Relaxed structures from a DFT study of the gas-phase silylation NiCp(NO) + SiH4 → Ni(SiH3)(NO) + CpH

They can include metastable forms and fragments. Learned potentials proposed many of the starting structures.

A free molecule (3 H, 1 N, 1 Ni, 1 O and 1 Si atoms, singlet), relaxed in ωB97X-D3(BJ):
7
pbc="F F F"
Ni 0.646 -1.045 -0.189
N 0.366 -2.283 0.93
O -0.103 -2.803 1.849
Si -0.086 1.131 -0.582
H 1.017 2.141 -0.572
H -0.779 1.294 -1.898
H -1.061 1.565 0.462

The products' complex (5 C, 9 H, 1 N, 1 Ni, 1 O and 1 Si atoms, singlet), relaxed in ωB97X-D3(BJ):
18
pbc="F F F"
Ni 0.733 -0.68 0.196
C 1.467 1.224 -0.237
H 2.477 1.438 0.115
C 1.135 0.511 -1.467
H 1.857 0.109 -2.179
C -0.247 0.364 -1.517
H -0.792 -0.131 -2.322
C -0.877 1.324 -0.528
H -1.099 2.29 -1.028
C 0.281 1.494 0.435
H 0.211 2.018 1.389
N 1.517 -2.039 0.764
O 1.712 -3.049 1.288
Si -1.256 -1.338 1.116
H -1.813 0.975 -0.073
H -2.345 -1.513 0.104
H -1.804 -0.356 2.104
H -1.155 -2.641 1.842
